DFT results

According to PET-OMAD-S (machine-learned potential), InSnSb (P6_3mc, hexagonal) has an E_form of 0.00 eV atom⁻¹. According to HSE06, KPtO6I (P312, trigonal) (-0.75% biaxial strain in the (11-20) plane) has a computed energy band gap of 3.91 eV. At the SevenNet-0 (machine-learned potential) level, Zn5Pb (R32, rhombohedral) (on the lattice of Ni5Pb) (remark: without LO-TO splitting) shows a highest-frequency Γ mode without LO–TO splitting of 307 cm^-1. At the r2SCAN level, CsKPdI2Cl2 (P2/m, monoclinic) shows an E_form of -1.44 eV atom⁻¹. At the MS0 level, Ti2ZnN MAX phase shows a density of states within about 0.2 eV of the Fermi energy of 0.473 states/eV per atom. At the mBEEF level, LaFe2Al (R-3m) shows an E_form of -0.15 eV atom⁻¹. At the rVV10 level, C6Br4O6Ru2 (C2/m, monoclinic) shows a volume of 19.3 Å³ per atom. According to SevenNet-0 (machine-learned potential), ordered Mg0.75Zn0.25Se (Cmmm, orthorhombic) has a softest optical mode frequency at q = 0 (negative if unstable) of 57.70 cm^-1. According to HSEsol, CdPbGe2P4 (I-4, tetragonal) has a volume of 23.2 Å³ per atom. According to HSE06, As2O2Se (I4/mmm, tetragonal) has a softest optical mode frequency at q = 0 (negative if unstable) of -253.6 cm^-1. At the PBEsol+SOC level, ScTiW4 (F-43m, cubic) (on the lattice of ScTiFe4) shows a density of states within about 0.2 eV of the Fermi energy of 0.502 states/eV per atom. At the LDA level, SbH (P2_1/m, monoclinic) shows a volume of 18.8 Å³ per atom. At the HSE06 level, KAu (P-6m2, hexagonal) shows a volume of 39.8 Å³ per atom. According to r2SCAN, FeRhF6 (R-3, rhombohedral) has a softest optical mode frequency at q = 0 (negative if unstable) of 151.0 cm^-1. According to r2SCAN, ScIrGa (P-6m2, hexagonal) has a ρλ figure of merit for basal-plane transport of 9.363 10⁻¹⁶ Ω m² and a c-axis resistivity–mean free path product of 38.52 10⁻¹⁶ Ω m². According to TASK, Al2PNbO8 (Cmmm, orthorhombic) has a computed lowest direct bandgap of 2.146 eV. According to HSE06, Ag4InGaO8 (I-4) has a volume of 11.9 Å³ per atom. At the r2SCAN level, MnAgGa (P6_3/mmc, hexagonal) (on the lattice of MnCuGa) shows a computed energy band gap of 0.00 eV. At the r²SCAN+D3(BJ)-ATM level, ordered Cd0.75Hg0.25S (R3m, rhombohedral) shows a volume of 25.2 Å³ per atom. At the r2SCAN level, TaZrCrRu (P4mm, tetragonal) (on the lattice of TaNbCrRu) (remark: without LO-TO splitting) shows a highest-frequency Γ mode without LO–TO splitting of 290 cm^-1. At the PET-MAD-S 1.6 (machine-learned potential) level, In5P3AsSb (Cm, monoclinic) (+0.75% biaxial strain in the (001) plane) (remark: without LO-TO splitting) shows a highest-frequency Γ mode without LO–TO splitting of 318 cm^-1. At the r2SCAN level, ZnYScSSe3 (P1) (on the lattice of ZnScInSSe3) shows an εs of 8.9. According to optB86b-vdW, ZrTaSi (I4/mmm, tetragonal) has a computed energy band gap of 0.00 eV. At the HSE06 level, V5Pd (Cmmm, orthorhombic) (-0.75% uniaxial strain along [001]) shows a volume of 13.2 Å³ per atom.